HfO₄Zr (Pc, No. 7), (Y_Zr + V_O) complex, alloy with ordered site occupancies, energetically preferred defect structure taken separately for each charge
functional: HSE06
remark: the supercell may bias an open shell's anisotropy; not checked against measurements
ε(+1/0) − E_VBM at ΔV/V = -1.5% (hydrostatic): 3.865 eV
ε(+1/0) − E_VBM at ΔV/V = +1.5% (hydrostatic): 3.906 eV
(+1/0) charge transition level above the VBM at -2% biaxial strain in the (001) plane: 3.877 eV
(+1/0) charge transition level above the VBM at +2% biaxial strain in the (001) plane: 3.901 eV
(+1/0) charge transition level above the VBM at -1% strain under uniaxial stress along [100]: 3.866 eV
(+1/0) charge transition level above the VBM at +1% strain under uniaxial stress along [100]: 3.904 eV

the reaction CH2* → CH* + H* on Si-terminated TaSi2(10-12) precovered with 15.7 Si per nm², 1.53 nm² cell
functional: harmonic transition-state theory on RPBE//rev-vdW-DF2
remark: the surface itself rearranges; the layer rearranges into a higher form than its reference, and a lower one may exist; an adsorbed state may be short-lived; the layer has a lower arrangement that the search missed; the barrier may be too high, as the path starts above the reactants' lowest state; the layer is metastable; only an estimate, as no saddle converged
log10 k_b (s⁻¹ per site, unit coverages) at 300 °C: 1.1

polar orthorhombic (Pca21) HfO2 with Sc on 12.5% of the cation sites and compensating vacancies on 3.12% of the O sites, (111) film at 0% biaxial strain, one quasi-random Hf28Sc4O62 cell, lowest unconstrained path found for polarization reversal in 32 formula units
functional: r²SCAN+rVV10
V_TS per cation: 32.82 Å³
calculated band gap E_g (at the transition state): 4.75 eV

Ge(110) with a monolayer of H (one on each outermost Ge atom), etch step (*Ge)(*GeH)2Ge(CH3) + HF(g) → (*Ge)(*GeH)GeF(CH3) + *GeH2 (HF breaking the Ge-Ge chain bond), A_cell = 1.36 nm²
functional: r²SCAN+rVV10
Ge-F distance at the transition state (a bond that the reaction forms): 2.66 Å
Ge-H distance at the transition state (a bond that the reaction forms): 1.67 Å
scissile F–H bond length in the transition structure: 1.62 Å
TS bond distance of the Ge–Ge bond cleaved in the reaction: 2.95 Å
TS imaginary frequency (lower bound): 397 cm-1

the reaction Ir(CH2CHCH2)(CO)3* + O* → Ir(CO)3* + CH2CH(CH2)O* on Ir(211) precovered with 7.7 O per nm², 1.82 nm² cell
functional: optB88-vdW//rev-vdW-DF2
remark: the same calculation in rev-vdW-DF2 missed its lab check on clean surfaces' barriers; the clean surface was searched harder than the layer; an earlier saddle may be higher; the clean surface's cell may differ in width; the clean surface's value is doubtful
transition-state destabilization relative to the clean surface, both energies referenced to the gas (positive = less stable): 2.67 eV

isolated Pd atom on a single MoTe₂ layer, no chemical reaction with the support
functional: r²SCAN+rVV10
remark: this method missed its lab check
single-atom adsorption strength relative to the gas-phase atom (higher = more strongly bound): 2.87 eV

P42/nmc-phase Hf₀.₅Zr₀.₅O₂ whose cation sites are 18.8% Tb and whose O sites are 4.69% vacant, the vacancies compensating the dopant, zero stress, one Hf₁₃Zr₁₃Tb₆O₆₁ special quasirandom structure (SQS)
functional: r²SCAN+rVV10
remark: the tetragonal cell is distorted, and is tetragonal only on average; nearer to cubic than to tetragonal
average Bader charge of Tb: 2.22 e
average Bader charge of Hf: 2.73 e
average Bader charge of Zr: 2.69 e
average Bader charge of O: -1.37 e

Rh(EtCp)(chd) adsorbed on Rh(211) precovered with 11.2 H per nm², 1.78 nm² cell, chd: 1,3-cyclohexadiene
functional: r²SCAN+rVV10//rev-vdW-DF2
remark: the same calculation in rev-vdW-DF2 missed its lab check on clean surfaces; an adsorbate's ring lies on the surface, and has nearly left its metal; the slab's lower magnetic state isn't used; it binds differently on the clean surface
change in E_ads with respect to the pristine surface (positive = less strongly bound): 0.66 eV

gaseous TiCl4(NH3), name: amminetetrachlorotitanium
functional: G0W0@ωB97X-D3(BJ)//ωB97X-D3(BJ)
remark: not checked against measurements
BE of occupied level 1 (levels counted from the highest, degeneracies grouped): 11.1 eV
BE of occupied level 2 (levels counted from the highest, degeneracies grouped): 11.3 eV
BE of occupied level 3 (levels counted from the highest, degeneracies grouped): 11.5 eV
BE of occupied level 4 (levels counted from the highest, degeneracies grouped): 12.3 eV
BE of occupied level 5 (levels counted from the highest, degeneracies grouped): 12.6 eV
BE of occupied level 6 (levels counted from the highest, degeneracies grouped): 12.9 eV

amorphous oxide of In and Zn in the atomic ratio 5:1, O atom (bonded to 4 In; 3.59 Å from the defect) at an O vacancy (charge +2; the missing O was bonded to 3 In; nearest metals In at 2.1 Å, In at 2.1 Å, In at 2.7 Å, Zn at 3.0 Å and In at 3.8 Å)
functional: r²SCAN
remark: not checked against measurements; a learned potential made the glass; without the cell's charged background, about 0.2 eV higher per unit of positive charge; with the core hole its sign may differ
O 1s binding energy shift without final-state effects, relative to the O average in the defect-free film: 0.43 eV
O 1s binding energy shift in the initial-state approximation, relative to the same atom without the defect: 0.40 eV

amorphous InGaZnO4 with 6.9 OH per nm², band of the O-H stretch of hydrogen-bonded OH bonded to Ga and Hf (one mode per cell) at the reacting site after the step O-HfCl3* + H2O → O-HfCl2(OH)* + HCl (earlier: HfCl4 binds at O-H and loses Cl as HCl), 1.2 nm² cell
functional: r²SCAN+rVV10
remark: such values missed their lab check in r2SCAN+rVV10; one small patch, and a learned potential made the glass; other bonds also changed, which the equation doesn't show; the product may have lower forms
harmonic frequency: 3576 cm-1
harmonic frequency with H replaced by D: 2604 cm-1

copper atom occupying an interstitial hole at the (10-11) twin grain boundary in WC-type TaN, most stable interstitial segregation site, A = 0.90 nm² per solute atom
functional: r²SCAN
remark: not checked against measurements
segregation energy, E_seg, with the solute at an interstitial site in bulk TaN as reference (negative for attraction): -2.90 eV

otherwise H-terminated AlN(0001), reaction C2H5* + H* → C2H6(g) (recombinative desorption) at two neighbouring top atoms (Al-C2H5 and Al-H), 0.75 ML H coverage, 1.00 nm² surface cell
functional: HSE06-D3(BJ)//r²SCAN+rVV10
remark: not checked against measurements
energy change of reaction, final state = separated products: 2.96 eV

polar orthorhombic (Pca21) HfO2 with Ti on 6.25% of the cation sites, clamped to the polar phase's (001) plane at +2% biaxial strain, in its own lowest orientation, one quasi-random Hf30Ti2O64 cell
functional: r²SCAN
remark: not checked against measurements
energy relative to the polar orthorhombic Pca2_1 film: -13.0 meV per formula unit

Mo at the (310)[001] Σ5 STGB of bcc W, on W sites, solute coverage 6.3 atoms/nm²
functional: r²SCAN + Landauer transport
remark: this method missed its lab check on pure metals' clean boundaries; may not be converged
excess specific resistance relative to the clean boundary: -0.050 fΩ m²
area-normalized resistance: 1.08 fΩ m²
mean electron reflection probability: 48.5 %
Landauer conductance divided by cross-sectional area: 0.4476 ×10¹⁵ S/m²

bond-switch-generated a-SiO₂ of normal density, reaction Si-O + HBr → Si-Br + H-O of one molecule with one Si-O bond, for one representative 1.61 Å Si–O bond, attacked Si coordinated by 4 O, leaving O by 2 Si, Si–O–Si angle 146°
functional: rev-vdW-DF2 on r²SCAN+rVV10 geometries
remark: barely checked against measurements; the glass is a bond-switching model; probably about 0.2 eV too low, to judge by coupled cluster on molecules; the attacked bond doesn't fully break
TS energy (relative to the isolated molecule and bare glass): 2.13 eV
activation barrier ΔE‡ referenced to the molecule's most stable precursor state at the bond: 0.93 eV

Mg3/Al(111), lowest-energy 3D or upright configuration
functional: r²SCAN+rVV10
remark: the program warned about an electronic state
min. d(Mg–Mg), intracluster: 2.96 Å
minimum distance to surface Al atoms: 2.84 Å
cluster net spin magnetic moment from Hirshfeld analysis: 0.4 μ_B
E_adh, frozen free-cluster reference (positive = bound): 1.91 eV

the aqueous conversion of [Ni(C3H4N2)3(H2O)3]²⁺ (octahedral, triplet, ligand bound by 3 ring N, protonated at ring N ×3) to [Ni(C3H4N2)3(H2O)2]²⁺ (square pyramidal, triplet, ligand bound by 3 ring N, protonated at ring N ×3), balanced by liquid water; ligand, in any protonation state: imidazole
functional: r²SCAN-D4/SMD//B3LYP-D4 with no outer waters
remark: not checked against measurements
standard ΔG at 25 °C: 16.5 kJ mol⁻¹

amorphous In-Ga-Zn oxide (In:Ga:Zn = 3:1:2), O atom (bonded to 5 In; to 4 In without the defect; 2.82 Å from the defect) at an O vacancy (charge 0; the missing O was bonded to 4 In; nearest metals In at 2.0 Å, In at 2.1 Å, In at 2.2 Å, In at 2.6 Å and Ga at 3.5 Å)
functional: r²SCAN
remark: not checked against measurements; a learned potential made the glass; includes a lasting rearrangement of the glass; with the core hole its sign may differ
O 1s binding energy shift without final-state effects, relative to the O average in the defect-free film: -0.01 eV
O 1s binding energy shift in the initial-state approximation, relative to the same atom without the defect: 0.16 eV

SiHCl₃* → SiCl₃* + H* on the Si-terminated NiSi₂(111) surface with 5.2 CH₂CHCH₂/nm² preadsorbed, slab cell with a surface area of 1.15 nm²
functional: harmonic transition-state theory on optB88-vdW//rev-vdW-DF2
remark: the same calculation in rev-vdW-DF2 missed its lab check on clean surfaces' barriers; the surface itself rearranges; the layer has a lower arrangement that the search missed; the search may have missed a lower arrangement of the layer; no saddle was found on the path; may be too fast, as any rise to the separated fragments isn't counted
log10(k_f/s⁻¹) at 200 °C: 4.1
log10(k_f/s⁻¹) at 300 °C: 5.8
log10(k_f/s⁻¹) at 400 °C: 7.0

C (Fd-3m), vacancy of C next to a vacancy of C, net spin 1 μB at charge +1 and 2 μB at charge 0
functional: HISS
remark: the spin is unsure; such values missed their lab check
lattice relaxation energy in charge state +1, starting from the relaxed structure of charge state 0: 0.10 eV
Huang-Rhys parameter for charge state +1, from the relaxed geometry of charge state 0: 1.3
effective harmonic phonon energy of the q = +1 potential energy curve in the +1/0 configuration coordinate diagram: 80 meV
lattice relaxation energy in charge state 0, starting from the relaxed structure of charge state +1: 0.12 eV
Huang-Rhys parameter for charge state 0, from the relaxed geometry of charge state +1: 1.3
effective harmonic phonon energy of the q = 0 potential energy curve in the +1/0 configuration coordinate diagram: 86 meV

alpha-Al2O3 (R-3c), Mo on Al's site, net spin 0 μB at charge +3 and 1 μB at charge +2
functional: HISS
remark: this method missed its lab check
charge-state transition level (+2/+3) referenced to the VBM: 1.68 eV
charge-state transition level (+2/+3) under the CBM: 7.76 eV

Ge-Ge bond of the germanium cluster model GeH₂(OH)-GeH₃ undergoing oxidation by H₂O₂ plus F⁻ in aqueous solution, 3 additional explicit water molecules, 1 M preassociated etchant, single-step oxidation
functional: ωB97M-V/SMD//B3LYP-D4
remark: this method missed its lab check; ωB97M-V's barriers for Ge and SiGe are far above those from measured etch rates
gas-phase electronic contribution to the activation free energy at 25 °C: 5.2 kJ mol⁻¹
solvation contribution to the Gibbs free energy of activation (implicit solvent, 25 °C): 83.8 kJ mol⁻¹
zero-point energy contribution to the Gibbs free energy of activation at 25 °C: -5.7 kJ mol⁻¹
thermal correction to ΔH‡ at 25 °C (ZPE not included): 1.4 kJ mol⁻¹
ΔG‡ − ΔH‡ at 25 °C (entropic term, −TΔS‡): 48.5 kJ mol⁻¹

Y₂O₃ glass, reaction Y-O + HCl → Y-Cl + H-O of one molecule with one Y-O bond, in the product formed at one 2.19 Å bond chosen for its low-lying saddle point, between the attacked Y (bonded to 6 O) and the leaving O (bonded to 3 Y, at 113° and 124° to the bond)
functional: r²SCAN+rVV10
remark: a learned potential made the glass; other bonds change too; the molecule falls apart with no barrier; the attacked bond doesn't fully break
QTAIM charge of the attacked Y center: 2.20 e
net Bader charge on the departing O: -1.39 e
net atomic charge of the molecule's Cl from Bader analysis: -0.80 e
net Bader charge on the transferring H: 0.60 e